Calculated properties

HCl(ads) on clean Ti(0001), coverage 0.84 per nm², reacted: split into Cl (on Ti) and H (on Ti), 1 Cl-H bond opened by r²SCAN+rVV10 (remark: the slab's magnetism is unchecked; the slab's magnetism is probably much exaggerated) -> ΔWF on adsorption 0.02 eV, size of the Hirshfeld-partitioned spin moment on the adsorbed species 0.20 μ_B